* Ni2SiO4 (Pnma): r2SCAN+U+rVV10 shear elastic modulus 82 GPa, Young's modulus (Y) 211 GPa; vs measured: shear modulus = 80 GPa (olivine, single crystal, 298 K, isotropic average)